Computed values

compound; space group; method; V/N [Å3/atom]
trigonal AgAsSe; P-3m1; DFT (LDA); 25.3